Simulation summary

PdCo2 in P63/mmc, (10-10) surface, 3.6 Å film
functional: DFT-PBE
mean NN distance: 2.423 angstrom
distance between the top and bottom atomic planes of the slab: 2.938 angstrom
minimum interatomic distance: 2.366 angstrom

CsCaCl3 in Cmmm, neutral Ca vacancy, under -1.5% of biaxial strain in the (110) plane (on the ordered crystal's own axes), 30-atom cell, from the pure elements
functional: PET-OMat-S (machine-learned potential)
E_f: 9.61 eV

TaNb2P3 in Cc
functional: DFT-PBEsol
remark: without LO-TO splitting
ω_max(Γ): 417 cm-1

double perovskite Ba2ScNbO6, Ti(Nb), 1 out of 4
functional: DFT-r2SCAN
remark: doubtful
net spin magnetization integrated over the cell: 0.320 Bohr magnetons
highest spin magnetic moment among all atomic sites: 0.027 Bohr magnetons

Zr10Sn7 in P-31m, trigonal, In(Sn) (6-fold site), 1 out of 14
functional: DFT-PBEsol
lattice parameter a: 8.587 angstrom
lattice constant c: 5.861 angstrom
mean dopant-site bond length (CN = 6): 2.822 angstrom
relative change in volume per atom: -0.055 %

indium zinc sulfide in I41/amd, tetragonal
functional: DFT-PBEsol
lattice parameter a: 7.488 angstrom
lattice constant c: 10.58 angstrom

lithium nitride hydride(001) slab in I41/a, tetragonal, 12.3-Å-thick slab
functional: DFT-PBEsol
ionization energy: 2.46 eV

SnMoS2Se2 in Cm, monoclinic, 2D sheet, 1L nanosheet
functional: DFT (LDA)
WF: 5.68 eV

Pt2CuAl6 in P-3m1, (10-10) surface, 3.6 Å film
functional: DFT-PBEsol
WF: 4.28 eV

MgNi2P in Pnma, (100) surface, 12.8 Å film
functional: DFT-PBEsol
DOS near EF (about ±0.2 eV): 0.409 states/eV per atom

ordered Sc0.8Al0.2N in C2/m, monoclinic
functional: PET-OMAD-S (machine-learned potential)
bulk modulus B: 209 GPa

β-trisilicon tetranitride(0001) slab, 4.4-Å-thick slab
functional: PW91
ionization energy: 5.91 eV

KO3Br(11-20) slab in R3m, rhombohedral, 6.0-Å-thick slab
functional: SCAN
ionization energy: 7.12 eV

Ti2NbCo9 in Cmmm, orthorhombic
functional: SevenNet-l3i5 (machine-learned potential)
bulk modulus B: 166 GPa

ordered Ge0.8Si0.2 in C2/m, monoclinic
functional: DFT-PBEsol
volume: 22.3 Å^3/atom

Ni2Cu3 in Immm, orthorhombic
functional: DFT-PBE
DOS near EF (about ±0.2 eV): 0.906 states/eV per atom
spin polarization near the Fermi level: -36.71 %
highest spin magnetic moment among all atomic sites: 0.199 Bohr magnetons